Computed values

## unsupported (010) nanosheet comprising 6 cationic layers of orthorhombic Pca21-Hf$_{0.5}$Zr$_{0.5}$O$_2$, pristine surfaces, applied biaxial strain -3%, c-axis polarization, Hf and Zr occupying alternate cation planes
r2SCAN+rVV10 results
remark: not checked against measurements
d_1,2 (cation layers numbered from the surface, mean of both surfaces): 2.647 Å
d_2,3 (cation layers numbered from the surface, mean of both surfaces): 2.741 Å
d_3,4 (cation layers numbered from the surface, mean of both surfaces): 2.408 Å

## unsupported (111) nanosheet comprising 2 cationic layers of orthorhombic Pca21-HfO$_2$, polar axis along c, 4 H$_2$O adsorbed on each surface per 45 Å² cell
r2SCAN+rVV10 results
remark: not checked against measurements
interlayer spacing between cation layers 1 and 2 (numbered from the positively polarized surface): 2.980 Å

## unsupported (111) nanosheet comprising 4 cationic layers of orthorhombic Pca21-ZrO$_2$, polar axis: c, cell area: 46 Å², adsorbed H$_2$O: 4 per face, H⁺ moved from positive to negative face: 1
r2SCAN+rVV10 results
remark: not checked against measurements
interlayer spacing between cation layers 1 and 2 (numbered from the positively polarized surface): 2.949 Å
interlayer spacing between cation layers 2 and 3 (numbered from the positively polarized surface): 2.956 Å
interlayer spacing between cation layers 3 and 4 (numbered from the positively polarized surface): 2.955 Å